First-principles data

ZnCdHgO₃ (P1) was studied in PBEsol+D3(BJ) (remark: doubtful: it includes the strain energy of another functional's geometry), where its formation energy referenced to the Cc phases of ZnCd₂O₃ and ZnHg₂O₃ equals -0.029 meV/atom.